Computed values

crystal	space group	case	method	remark	result	expt.
vanadium disilicide (VSi₂)	Fddd	-	WC	doubtful: the cell's symmetry or starting geometry may have kept it from a lower structure	D(E) averaged from about 0.4 eV below to about 0.4 eV above E_F 0.509 states/eV per atom	-
Cu₃Rh₃S₈	R-3m	-	r2SCAN+D3(BJ)-ATM	-	E_f -0.53 eV/atom	-
MgFe2O4	P2/m	-	DFT (PBEsol)	doubtful: a label or description may not fit the structure that was computed	maximum site-projected spin moment 3.232 μ_B	MgFe2O4 (spinel, Fd-3m): ordered moment 3.89 μB (for Fe, Fe3+ on tetrahedral A site, 14 mol% Mg on A sites, neutron diffraction)
AgAu₃	P6₃/mmc	-	EAM (force field)	-	V/N 16.9 Å³/atom	-
Cd2Zn3S4Se	I-4m2	-	DFT (PBEsol)	-	elastic stiffness c13 59.00 GPa; elastic stiffness c33 91.18 GPa; elastic stiffness c44 34.31 GPa; Voigt-Reuss-Hill Poisson ratio ν_VRH 0.338; longitudinal sound velocity v_l (polycrystalline) 4.635 km/s; transverse sound velocity v_t of the polycrystalline aggregate 2.296 km/s	-
GeBi2Se4	R3m	sheet, 1 layer	hybrid DFT (HSE06)	doubtful	CBM depth below vacuum 4.74 eV	-
Au5Ag	P-62m	-	DFT (PBEsol)	-	D(E) averaged from about 0.2 eV below to about 0.2 eV above E_F 0.298 states/eV per atom	-
tetragonal AlPt₃	P4/mbm	Ag at the Pt position (Ag(Pt)) (site 2 of 3), 1 in 24	hybrid DFT (HSE06)	-	D(E) averaged from about 0.4 eV below to about 0.4 eV above E_F 0.378 states/eV per atom	-
HfSnPtS6	P312	sheet, 2 layers	optB88-vdW	-	IP 6.57 eV	-
Ti2CoNiPt4Al4	Cm	-	DFT (r2SCAN)	-	calculated E_gap 0.00 eV	-
AlPdSr₂	R3m	neutral Al antisite on the Pd site (Al(Pd)), 28-atom cell, from the pure elements	DFT (r2SCAN)	-	E_f 1.19 eV	-
SnZrS₄	Pmc2₁	nanosheet, 1 layer	HISS	-	IP 7.72 eV	-
SnTaHf₂S₈	P3m1	Sb at the Hf position (Sb(Hf)) (site 2 of 2), 1 in 8	HSE06+D3(BJ)	-	energy of substitution 5.27 eV	-
Al₃Pt₂Ir	Fmmm	Ge at the Al position (Ge(Al)) (next to 4 Al, 2 Ir and 6 Pt), 1 in 12	r2SCAN+SOC	-	energy of substitution 2.22 eV	-
GaFe₂Si	P4/mmm	-	DFT (r2SCAN)	-	a-axis lattice constant 2.770 Å; cell parameter along the c axis 5.667 Å	-
Zr2CrN3	Immm	(010) surface, 9.0 Å film	DFT (PBEsol)	doubtful	spin polarisation of the electronic states near the Fermi level -53.00 %	-
Sn₃TiS₂Se₆	-	nanosheet	HSEsol	-	calculated widest gap in the density of states around E_F 0.739 eV; calculated highest occupied to lowest unoccupied eigenvalue gap 0.739 eV	-
NiCs₂Br₅	I4mm	-	vdW-DF-C09	-	hole eff. mass (directional harmonic avg.) 1.430 m_0; maximum site-projected spin moment 0.663 μ_B	-
Bi₂AuY	-	(101)-oriented film, about 8 Å thick ({112} on the underlying tetragonal axes), with Sb for the outermost Bi	BEEF-vdW	-	D(E) averaged from about 0.2 eV below to about 0.2 eV above E_F 0.475 states/eV per atom	-
Zn₁₅AlCd₈S₂₄	P3m1	-	hybrid DFT (HSE06)	-	calculated widest gap in the density of states around E_F 2.419 eV; calculated highest occupied to lowest unoccupied eigenvalue gap 0.000 eV	-
Cs₃As₂Cl₉	P-3m1	Rb at the Cs position (Rb(Cs)) (site 2 of 2), 1 in 6	DD-RSH-CAM	-	calculated widest gap in the density of states around E_F 4.550 eV; calculated highest occupied to lowest unoccupied eigenvalue gap 4.550 eV	-
AlMn₂Si	P4/mmm	neutral vacancy on the Al sublattice (V(Al)), 32-atom cell	DFT (r2SCAN)	-	mean outward displacement of first-shell atoms from the defect site -0.022 Å; maximum host-atom displacement 0.169 Å	-
protactinium (Pa)	I4/mmm	Sc at a substitutional site (Sc(Pa)), 1 in 32	DFT (PBEsol)	-	D(E) averaged from about 0.4 eV below to about 0.4 eV above E_F 2.302 states/eV per atom	-
Ta16Cu2Au2AlGa3	I422	-	PET-MAD-S 1.6 (machine-learned potential)	-	V/N 16.9 Å³/atom	-